Simulation summary

Mg3HgSe4 in P-43m | PBEsol | theoretical VBM–CBM gap: 1.3 eV
Mg5Co in P4/mmm | WC | theoretical VBM–CBM gap: 0.0 eV
KLiO in F-43m | LDA | theoretical VBM–CBM gap: 2.6 eV
TaReS3Te in P3m1 | r2SCAN+D3(BJ) | theoretical VBM–CBM gap: 0.0 eV
Ti3Te5Se in R3 | rev-vdW-DF2 | theoretical VBM–CBM gap: 0.0 eV
HfAuCl6 in P-1 | r2SCAN | theoretical VBM–CBM gap: 0.0 eV
Ba3SrTa2O9 in P63/m | HSE06 | theoretical VBM–CBM gap: 5.8 eV
K2TaNbO6 in Imm2 | r2SCAN | theoretical VBM–CBM gap: 2.5 eV [experiment: KTa0.5Nb0.5O3 (alloy): band gap = 3.6 eV]